Computed values

[r²SCAN+rVV10] a free-standing (100) film of 6 cation layers cut from non-polar orthorhombic (Pbcn) Hf0.5Zr0.5O2, indexed on a 4.9 × 5.7 × 5.2 Å cell, Hf and Zr in alternate planes, at -3% biaxial strain, bare (remark: not checked against measurements; it may have no barrier to the lower form; only metastable): mean nearest-neighbor cation–anion distance in cation layer 1 from the face with higher E_vac = 2.059 Å, mean nearest-neighbor cation–anion distance in cation layer 2 from the face with higher E_vac = 2.132 Å, mean nearest-neighbor cation–anion distance in cation layer 3 from the face with higher E_vac = 2.094 Å, mean nearest-neighbor cation–anion distance in cation layer 4 from the face with higher E_vac = 2.096 Å, mean nearest-neighbor cation–anion distance in cation layer 5 from the face with higher E_vac = 2.146 Å, mean nearest-neighbor cation–anion distance in cation layer 6 from the face with higher E_vac = 2.074 Å
[rev-vdW-DF2//r²SCAN+rVV10] clean anatase-TiO2(101), reaction Zr(NMe2)4 → Zr(NMe2)3* + NMe2* (dissociative adsorption), simulation cell of area 1.16 nm² (remark: not checked against measurements): E_ads before reaction (negative = bound) = -3.18 eV, E_rxn of the product vs. separated reactants = -2.56 eV, ΔE_r (separated reactants → product) at the best site found = -3.20 eV